Computed values

crystal; case; theory; remark; result
α-cristobalite SiO2(101) surface with 4.9 single silanol groups per nm²; "Si atom (in a molecule with no bond to the surface; bonded to 2 N and 2 C) of intact adsorbed SiMe2(NMe2)2, areal coverage of 0.61 per square nanometer"; r2SCAN on r2SCAN+rVV10 geometries; -; "Si Bader charge (ground state) 2.93 e; Si Bader charge (core-hole state, incl. hole charge) 2.43 e; increase in the adsorbate's Bader electron population with the core hole (an overestimate of the charge transfer) 0.06"
Si(100)-(2×1), with one H on each dimer atom; "surface Si atom (bonded to H and 2 Si, and to Ru of the adsorbate; 0.4 Å above the adsorbate-free surface's top heavy atom) beside the adsorbed product of the step Si-H* + RuCp2 → Si-Ru(C5H5)* + CpH, coverage 0.85 per nm²"; r2SCAN on r2SCAN+rVV10 geometries; the product may have lower forms; "Si Bader charge (ground state) 0.95 e; Si Bader charge (core-hole state, incl. hole charge) -0.34 e"